First-principles data

When the initial uptake of trimethylindium after the inhibitor (dimethylamino)trimethylsilane (100 Pa; a layer with a one-molecule gap in each cell wherever it stays) on bare TiN(100) versus amorphous SiO2 with 4.1 OH per nm² (precursor at 10 Pa) is calculated with transition-state theory on rev-vdW-DF2//r2SCAN+rVV10 (no better than guessing on published processes) (remark: this method missed its lab check on sticking probabilities; first steps on ideal surfaces, not a film's selectivity; one patch of a glass that a learned potential made; the limits are for a further step that takes 1 s or no time; the slab has a lower form; this approach missed its lab check on selectivity; uptake on SiO2 may be too high), the lower bound on log₁₀(r_TiN(100)/r_SiO<sub>2</sub>) at 150 °C is -0.8, the lower bound on log₁₀(r_TiN(100)/r_SiO<sub>2</sub>) at 250 °C is -3.0, the log10 of the TiN(100)/SiO<sub>2</sub> uptake rate ratio, upper limit, at 150 °C is 8.0 and the log10 of the TiN(100)/SiO<sub>2</sub> uptake rate ratio, upper limit, at 250 °C is 6.8.